Simulation summary

## KBaYBr6 (P-31c)
r2SCAN+rVV10 shifted to the HSE06 gap results
refractive index at long wavelengths: 1.73
electronic permittivity: 2.98
refractive index at 589 nm: 1.76
birefringence at long wavelengths: 0.025
birefringence at 589 nm: 0.026
Abbe number: 32